DD-PBE0 on HSE06 geometries gives a nearest-neighbor Zn(Al)–Zn(Al) pair in Al1 N1 (charge +1, spin 3/2, about Cs symmetry, nucleus: Al with 4 N at 1.87 to 1.91 Å, 1.91 Å from the atom with the most spin, mean of 2 alike, the higher in isotropic coupling's size of 2 such) a ²⁷Al quadrupolar coupling constant of 5.41 MHz and a N↑ − N↓ in the atom's Voronoi cell of -0.003 electrons.